Calculated properties

[r2SCAN] La4Co3Ru (space group R-3m): formation energy = -0.07 eV/atom
[r2SCAN] Mn (space group P4132): formation energy = 0.02 eV/atom; vs lab value: formation enthalpy 2 kJ/mol (β, 298 K)